DFT results

Q: What does PET-OMat-S (machine-learned potential) give for Ba6SbP5 (P31m, #157)?
A: The minimum optical phonon frequency ω_min at the Γ point (imaginary modes negative) is 55.86 cm-1.

Task: estimate the MACE-MPA-0 (machine-learned potential) result for Ba2TiNbO6 (P4/mmm, #123).
Answer: minimum optical phonon frequency ω_min at the Γ point (imaginary modes negative) -97.75 cm-1

Task: estimate the PET-OMat-S (machine-learned potential) result for MgTiZn (P4/nmm, #129).
Answer: minimum optical phonon frequency ω_min at the Γ point (imaginary modes negative) 103.4 cm-1

Q: What does GGA-PBEsol give for TiMoSi2C4 (P3m1, #156)?
A: The minimum optical phonon frequency ω_min at the Γ point (imaginary modes negative) is 92.67 cm-1.

Task: estimate the GGA-PBEsol result for CsK2F3 (P-3m1, #164).
Answer: minimum optical phonon frequency ω_min at the Γ point (imaginary modes negative) 58.88 cm-1

Task: estimate the MACE-MPA-0 (machine-learned potential) result for Hf2TaFe4Ge4 (Immm, #71).
Answer: minimum optical phonon frequency ω_min at the Γ point (imaginary modes negative) 60.72 cm-1

Task: estimate the SevenNet-l3i5 (machine-learned potential) result for Na2Ag2GeSn (P-6m2, #187).
Answer: minimum optical phonon frequency ω_min at the Γ point (imaginary modes negative) 27.74 cm-1

Task: estimate the PET-OMat-S (machine-learned potential) result for Si5Ge4Sn (Imm2, #44).
Answer: minimum optical phonon frequency ω_min at the Γ point (imaginary modes negative) 55.66 cm-1

Task: estimate the SevenNet-0 (machine-learned potential) result for Ir3Co4 (Imm2) (remark: not the ground state).
Answer: minimum optical phonon frequency ω_min at the Γ point (imaginary modes negative) 49.01 cm-1

Task: estimate the MACE-MPA-0 (machine-learned potential) result for Sc2Zn5Pb (Amm2, #38) (remark: doubtful: it relaxed to a cell whose proportions differ from the given one's by over 8%).
Answer: minimum optical phonon frequency ω_min at the Γ point (imaginary modes negative) 57.65 cm-1

Task: estimate the SevenNet-0 (machine-learned potential) result for MgCd2SeTe2 (Immm, #71).
Answer: minimum optical phonon frequency ω_min at the Γ point (imaginary modes negative) -33.32 cm-1

Q: What does GGA-PBEsol give for PdCuIn2 (P-6m2, #187)?
A: The minimum optical phonon frequency ω_min at the Γ point (imaginary modes negative) is 72.92 cm-1.

Q: What does PET-OMat-S (machine-learned potential) give for InZrN2 (P4/mmm)?
A: The minimum optical phonon frequency ω_min at the Γ point (imaginary modes negative) is 116.4 cm-1.

Task: estimate the GGA-PBEsol result for Ir5Ag (P4/mmm, #123).
Answer: minimum optical phonon frequency ω_min at the Γ point (imaginary modes negative) 67.84 cm-1

Task: estimate the GAM result for CdAl7 (Fm-3m, #225).
Answer: minimum optical phonon frequency ω_min at the Γ point (imaginary modes negative) 98.54 cm-1

Task: estimate the PET-OMat-S (machine-learned potential) result for Fe5Sn (Cmmm, #65).
Answer: minimum optical phonon frequency ω_min at the Γ point (imaginary modes negative) 94.08 cm-1

Task: estimate the MACE-MPA-0 (machine-learned potential) result for NaScTe2 (R-3m, #166).
Answer: minimum optical phonon frequency ω_min at the Γ point (imaginary modes negative) 83.77 cm-1

Task: estimate the rVV10 result for C12H20CoN2O12 (C2/m, #12) (at 1.5 GPa).
Answer: minimum optical phonon frequency ω_min at the Γ point (imaginary modes negative) -199.4 cm-1

Task: estimate the SevenNet-l3i5 (machine-learned potential) result for AuCuBr6 (R-3, #148).
Answer: minimum optical phonon frequency ω_min at the Γ point (imaginary modes negative) -60.75 cm-1

Q: What does SevenNet-l3i5 (machine-learned potential) give for Co2PtCu4 (Imm2, #44)?
A: The minimum optical phonon frequency ω_min at the Γ point (imaginary modes negative) is 51.52 cm-1.

Task: estimate the GGA-PBEsol result for Ba7Y3O2 (Cmmm).
Answer: minimum optical phonon frequency ω_min at the Γ point (imaginary modes negative) 38.43 cm-1

Task: estimate the MACE-MPA-0 (machine-learned potential) result for BaAu3Cu2 (P6/mmm).
Answer: minimum optical phonon frequency ω_min at the Γ point (imaginary modes negative) 52.63 cm-1

Q: What does GGA-PBEsol give for YPd5Se (P4/mmm, #123)?
A: The minimum optical phonon frequency ω_min at the Γ point (imaginary modes negative) is 99.26 cm-1, the spectral reflectance at 589 nm is 54.79 %, the n(193 nm) is 1.401 and the k at 193 nm is 1.670.

Task: estimate the PET-OMat-S (machine-learned potential) result for EuLaPd2As2 (P-3m1).
Answer: minimum optical phonon frequency ω_min at the Γ point (imaginary modes negative) 61.87 cm-1

Q: What does SG4 give for PuRh3 (Pm-3m, #221)?
A: The minimum optical phonon frequency ω_min at the Γ point (imaginary modes negative) is 103.2 cm-1.

Task: estimate the MACE-MPA-0 (machine-learned potential) result for Ti6Fe7 (R-3m, #166).
Answer: minimum optical phonon frequency ω_min at the Γ point (imaginary modes negative) 91.77 cm-1

Task: estimate the PET-OMat-S (machine-learned potential) result for Mo2V2FeCoGa2 (P-4m2, #115).
Answer: minimum optical phonon frequency ω_min at the Γ point (imaginary modes negative) 90.27 cm-1

Q: What does PET-OMat-S (machine-learned potential) give for FeCu4Ni4 (I4/mmm, #139)?
A: The minimum optical phonon frequency ω_min at the Γ point (imaginary modes negative) is 156.9 cm-1.

Q: What does GGA-PBEsol give for SiTe3 (P4/mmm)?
A: The minimum optical phonon frequency ω_min at the Γ point (imaginary modes negative) is -140.1 cm-1.

Q: What does SevenNet-l3i5+D3(BJ) (machine-learned potential) give for K4ThSe4 (C2/m, #12)?
A: The minimum optical phonon frequency ω_min at the Γ point (imaginary modes negative) is 52.37 cm-1.

Task: estimate the r2SCAN meta-GGA result for Na2MgH4 (I4/mmm, #139).
Answer: minimum optical phonon frequency ω_min at the Γ point (imaginary modes negative) 114.2 cm-1

Task: estimate the GGA-PBEsol result for MgNb2Pt4Zn (R-3m, #166).
Answer: minimum optical phonon frequency ω_min at the Γ point (imaginary modes negative) -42.83 cm-1